MoH2(EtCp)2 adsorbed on Mo(110) precovered with 9.1 CO per nm², slab area 1.75 × 10⁻¹⁴ cm² per cell | r2SCAN+rVV10//rev-vdW-DF2 (remark: the same calculation in rev-vdW-DF2 missed its lab check on clean surfaces; an adsorbate's ring lies on the surface, and has nearly left its metal; an adsorbed state may be short-lived) | chemisorption or physisorption energy (negative if bound) -3.71 eV
[Mg(C6H6O7)(H2O)3](aq), octahedral, singlet, ligand bound by 1 alcohol OH and 2 carboxyl O, protonated at carboxyl O and coordinated alcohol O; ligand, in any protonation state: citrate | B3LYP-D4/C-PCM with no outer waters | oxygen–hydrogen bond length for the most positive hydrogen 0.970 Å | ZPVE 533.8 kJ mol⁻¹ | Mg coordination number 6
adsorbed Au monomer on fully F-capped Si(111) (one F per topmost Si) | r2SCAN+rVV10 (remark: this method missed its lab check on metal adatoms; the adatom is metastable, as it's lower once it enters or rearranges the surface; may depend on the cell and k-mesh; an idealized termination) | adsorption energy relative to the free atom (negative = bound) -1.095 eV
pristine tetragonal W2N (001), isostructural with β-Mo2N, ordered monolayer of the amine C6H7N (R-NH2 → RNH2*, R = phenyl), Γ = 3.64 molecules nm⁻², 2/cell | optB88-vdW on rev-vdW-DF2 geometries (remark: not checked against measurements; the uncoated surface has a lower, rebuilt form; a ring has leant over, and binds through its carbons) | ΔE_rxn per molecule (vs uncoated surface + gas, negative if favourable) -2.01 eV
pristine Al(111), ordered monolayer of the thiol C12H26S (R-SH → RS* + ½ H2, R = dodecyl), Γ = 4.15 molecules nm⁻², 2/cell | BEEF-vdW on rev-vdW-DF2 geometries (remark: not checked against measurements) | work function Φ of the uncoated substrate 4.27 eV
ZnTe (F-43m), in tension along [100], other stresses relaxed | RPBE (remark: past the first instability in r2SCAN) | tensile stress (true) at 30% extension 11.5 GPa | tensile stress (true) at 32.5% extension 12.0 GPa | tensile stress (true) at 35% extension 12.4 GPa | tensile stress (true) at 37.5% extension 12.7 GPa | tensile stress (true) at 40% extension 12.9 GPa | tensile stress (true) at 42.5% extension 12.9 GPa
m-HfO2, Zr dopant on a Hf site paired with a H interstitial, charge 0, spin 1/2, about C1 symmetry, nucleus: Hf with 7 O at 2.05 to 2.25 Å, 3.53 Å from the atom with the most spin | DD-PBE0 on HSE06 geometries (remark: this charge is never the stable one) | Voronoi spin population of the atom 0.010 electrons
breaking of the Si-Ge bond in a cluster model of SiGe, Si(GeH3)(OH)2-GeH3, on reaction with F⁻ in the aqueous phase, 4 additional explicit H₂O, etchant at 1 mol L⁻¹, associative reaction path | ωB97M-V/SMD//B3LYP-D4 (remark: this method missed its lab check; the change with temperature is unreliable; ωB97M-V's barriers for Ge and SiGe are far above those from measured etch rates) | effective activation Gibbs energy at 80 °C (maximum rise above the lowest preceding minimum, reactants included) 41.1 kJ mol⁻¹ | log10(k_Eyring/s⁻¹) per bond at 80 °C with 1 mol/L etchant 6.8